Computed values

According to r2SCAN meta-GGA, AsPTa [Cm] has a mean Ta–neighbor distance (11 nearest neighbors) of 2.809 angstrom.